TiNbCSn (space group P-6m2), neutral Sn vacancy (next to 6 Sn and 6 Ti), 32-atom cell | MVS | density of states within about 0.4 eV of the Fermi energy 0.563 states/eV per atom
BaSrSn2Se4 (space group P2/m) | PBEsol | computed largest energy gap near the Fermi level 0.915 eV | computed ε(lowest unoccupied) − ε(highest occupied) 0.915 eV
Al5As2Sb3 (space group Cm), (010) surface, 4.2 Å film | rev-vdW-DF2 | EA 3.84 eV
Ti2Ni2Zn3 (space group R-3m, no. 166) | vdW-DF2 (remark: doubtful: it includes the strain energy of another functional's geometry) | ΔEf -0.20 eV per atom
BaSrPt2Al12 (space group I4/mmm, no. 139) | LDA (remark: doubtful: it includes the strain energy of another functional's geometry) | ΔEf -0.52 eV per atom
Ni2SnTe2 (space group P6_3/mmc, no. 194), ultrathin sheet, 2 layers | rev-vdW-DF2 | work function φ 5.08 eV
YTiSi2O7 (space group C2, no. 5) | evGW0@r2SCAN | computed ε(lowest unoccupied) − ε(highest occupied) 4.045 eV
(010)-oriented Sr3In4Ge2 surface (space group C2/m, no. 12), 6.9 Å film | r2SCAN | average nearest-neighbor distance 2.903 Å | film thickness t from the outermost nuclear positions 4.925 Å | shortest nearest-neighbor distance 2.713 Å
Ba2PdZn3Ga4 (space group P-4m2, no. 115), neutral Ga-on-Zn antisite (Ga_Zn) (4-fold site), 30-atom cell | HSE06 | density of states within about 0.4 eV of the Fermi energy 0.384 states/eV per atom
Ti3AuC (space group Pm-3m, no. 221) | PBEsol | density of states within about 0.4 eV of the Fermi energy 0.686 states/eV per atom
AgF2H (space group R-3m, no. 166), neutral Ag vacancy (V_Ag), 32-atom cell | PBEsol | total spin magnetic moment of the cell 0.999 μ_B | max. atomic spin moment ms 0.184 μ_B
In6AlSb7 (space group I-4m2, no. 119), neutral Sb vacancy (V_Sb) (site 2 of 4), 28-atom cell, from the pure elements | PBEsol | defect formation enthalpy ΔHf 1.93 eV
YMnCrSi2 (space group I-4m2, no. 119), Cu-for-Mn substitution (Cu_Mn), 1 in 5 | r2SCAN | substitution energy E_sub 0.49 eV
CaSnGeP2 (space group R3m, no. 160) | BEEF-vdW (remark: doubtful) | 589 nm refractive index 4.417
(110)-oriented HfTiCu surface (space group I4mm, no. 107), 4.3 Å film | AM05 (remark: doubtful: it includes the strain energy of another functional's geometry) | specific surface energy 2.22 J m-2
Hf2SnS4Se2 (space group Cm), sheet, 1 layer | WC (remark: doubtful: it includes the strain energy of another functional's geometry) | ΔEf -1.11 eV per atom
face-centered cubic Pd | r2SCAN | density of states within about 0.4 eV of the Fermi energy 1.757 states/eV per atom
HfSe3, I-for-Se substitution (I_Se) (3-fold site) in a sheet, 1 in 48 | PBEsol (remark: doubtful) | substitution energy E_sub -0.04 eV
cubic perovskite SrFeO3, Zn-for-Fe substitution (Zn_Fe), 1 in 8 | PBEsol (remark: doubtful) | substitution energy E_sub 1.19 eV
WCo4Al (space group P-3m1, no. 164) | r2SCAN | cell volume per atom 12.1 Å³ per atom
Rh2Ni3 (space group Immm, no. 71) | WC | density of states within about 0.2 eV of the Fermi energy 1.814 states/eV per atom | spin polarization near EF -14.41 % | max. atomic spin moment ms 0.637 μ_B
ZrSn4S2Se8 (space group Cm, no. 8), ultrathin sheet, 1 layer | HSE06+D3(BJ) | ionization potential (IP) 6.46 eV
2H graphite (C), substitutional Zn dopant (Zn_C) (site 1 of 2), 1 in 48 | PET-OMat-S (machine-learned potential) (remark: doubtful: it includes the strain energy of another functional's geometry) | substitution energy E_sub 9.11 eV
Hf3Si2 (space group P4/mbm, no. 127) | vdW-DF-cx | density of states within about 0.4 eV of the Fermi energy 0.677 states/eV per atom